According to rVV10, ordered GeI₁.₂₅Br₀.₇₅ in Cm has a shear modulus (Hill average) of 9.83 GPa, a Young's modulus (Hill average) of 25.23 GPa, a highest zone-centre vibration of the computed cell of 169.8 cm⁻¹, an energy of mixing from GeI2 and GeBr2 in the P-3m1 structure of 6.804 meV/atom and a Poisson's ratio (Hill average) of 0.283.
At the PBEsol+SOC level, NaAlSe2 in P-3m1 (remark: doubtful) shows a hole mass (harmonic mean over directions) of 0.481 m_e.
According to r2SCAN, Pt₃Se₂ in R32 has a density of 13.12 g/cm³, a mean distance to the nearest neighbour of 2.523 Å, a lattice constant a of 6.441 Å, a lattice constant c of 7.857 Å and a mean distance from the Pt site to its 8 nearest neighbours of 2.677 Å.
According to PBEsol, MgPb₂S₂Se in Immm has a hole mass (harmonic mean over directions) of 0.227 m_e, a shear modulus (Hill average) of 25.42 GPa, a Young's modulus (Hill average) of 66.94 GPa, a Poisson's ratio (Hill average) of 0.317 and a longitudinal speed of sound in a polycrystal of 3.747 km/s.
According to LDA, KGaO₂ in P6₃/mmc has a theoretical band gap of 3.5 eV.
According to r2SCAN, Zr2RuIn in P4/mmm (at 8 GPa) has a change in volume of -5.671 %.
According to PBEsol, Ca₄SiGeO₈ in F222 has a bulk modulus of 101 GPa.
According to HSE06, HfTiIr₂Ag₂Ga₂ in P4̄m2 has a formation energy of -0.5 eV per atom.
According to HSE06, RbSnInBr₄Cl₂ in C2 has a theoretical band gap of 3.1 eV.
At the r²SCAN+SOC level, Cu₃GeS₄ in I4̄2m (on the lattice of Ag3GeS4) shows a density of states within about 0.2 eV of the Fermi level of 0.822 states/eV per atom.
According to r2SCAN, MnZnSn in P4/nmm (on the lattice of MnZnGe) (remark: without LO-TO splitting) has a highest zone-center phonon frequency of 277 cm⁻¹.
According to DD-RSH-CAM, Sc5GaN6 in Pmmm has a theoretical smallest direct gap of 1.529 eV.